Computed values

beta-Ga2O3 (C2/m), Ti on Ga's site next to interstitial H, charge +1, spin 1/2, on the Ga site with 6 O at a mean 2.00 Å, about C1 symmetry, nucleus: Ga with 4 O at 1.83 to 1.87 Å, 3.42 Å from the atom with the most spin by HSE (remark: the isotropic part lacks core polarization) => principal ⁶⁹Ga hyperfine value (smallest in size) 20.1 MHz, principal ⁶⁹Ga hyperfine value (middle in size) 20.4 MHz, principal ⁶⁹Ga hyperfine value (largest in size) 23.1 MHz
wurtzite gallium mononitride, Mg_Ga-Mg_Ga, charge -1, spin 1/2, about Cs symmetry, nucleus: Ga with 4 N at 1.93 to 1.96 Å, 4.96 Å from the atom with the most spin, mean of 2 alike by HSE (remark: the isotropic part lacks core polarization) => principal ⁶⁹Ga hyperfine value (smallest in size) -4.33 MHz, principal ⁶⁹Ga hyperfine value (middle in size) -8.61 MHz, principal ⁶⁹Ga hyperfine value (largest in size) -8.70 MHz
zinc blende gallium monoarsenide, Ga_As-S_As, charge 0, spin 1/2, about C1 symmetry, nucleus: Ga with 1 Ga at 2.43 Å and 3 As at 2.46 to 2.51 Å, 2.43 Å from the atom with the most spin by HSE (remark: sensitive to the k-mesh; the isotropic part lacks core polarization) => principal ⁶⁹Ga hyperfine value (smallest in size) 160 MHz, principal ⁶⁹Ga hyperfine value (middle in size) 165 MHz, principal ⁶⁹Ga hyperfine value (largest in size) 225 MHz
3C-gallium monophosphide, Si_Ga-Va_P, charge +1, spin 1/2, about Cs symmetry, nucleus: Ga with 3 P at 2.38 to 2.44 Å, 3.65 Å from the atom with the most spin, mean of 2 alike by HSE (remark: this charge is never the stable one; the isotropic part lacks core polarization) => principal ⁶⁹Ga hyperfine value (smallest in size) 368 MHz, principal ⁶⁹Ga hyperfine value (middle in size) 374 MHz, principal ⁶⁹Ga hyperfine value (largest in size) 421 MHz